Computed values

## lone Mn adatom at a square-microfaceted A step on Os(0001)
transition-state theory on RPBE with r2SCAN+rVV10's prefactor results
remark: the same calculation in r2SCAN+rVV10 missed its lab check on barriers
hopping rate per path along the step edge, at its foot, at 25 °C: 200 s⁻¹
hopping rate per path along the step edge, at its foot, at 100 °C: 24000 s⁻¹
hopping rate per path along the step edge, at its foot, at 250 °C: 5.8e+06 s⁻¹
hopping rate per path along the step edge, at its foot, at 400 °C: 1.2e+08 s⁻¹